{"formula": "Fe₂AuAl₃(001) slab", "sg": "P4/mmm", "case": "terminated by a half layer of Au, with Al beneath", "xc": "r²SCAN", "outward shift δz of outer Au atoms with respect to mid-slab [Å]": -0.16}
{"formula": "Sc₅Si₃", "sg": "P6₃/mcm", "case": "dilute boron atom occupying a silicon lattice site", "xc": "r²SCAN", "remark": "with a chemical potential of -2.16 eV for the replaced atom", "enthalpy of dissolution of the solute from its elemental form [eV]": -0.42}
{"formula": "cuprite Cu₂O", "case": "interstitial nitrogen diffusion, +1 charge state, unpaired electrons: 2", "xc": "r²SCAN", "remark": "this method missed its lab check", "E_mig for diffusion in three dimensions [eV]": 1.11}
{"formula": "Sc₇V₉O₂₄(010) slab", "sg": "P1", "case": "O-terminated, with VO beneath, from the bulk band edges", "xc": "HSE06", "E_vac − E_CBM [eV]": 2.30}
{"formula": "RbGdS2", "sg": "R-3m", "case": "(10-11) surface, ending in half a plane of Rb over S", "xc": "r²SCAN+rVV10", "on-site magnetic moment μ of the outermost Gd atoms [μ_B]": 6.96}
{"formula": "C54 RuAl₂", "case": "silicon atom occupying an aluminum lattice site", "xc": "HSE06", "donor level (+/0) above E_v [eV]": 0.58, "donor level (+/0) below E_c [eV]": 0.01}
{"formula": "4H-SiC", "case": "interstitial ruthenium diffusion, neutral", "xc": "r²SCAN", "remark": "this method missed its lab check", "energy barrier for diffusion within the (0 0 1) plane [eV]": 1.57}
{"formula": "AgCuCdGeSe₄(001) slab", "sg": "I4̄", "case": "terminated by a half layer of AgCu, with 2 Se beneath, from the bulk band edges", "xc": "r²SCAN+rVV10", "E_vac − E_CBM [eV]": 4.74}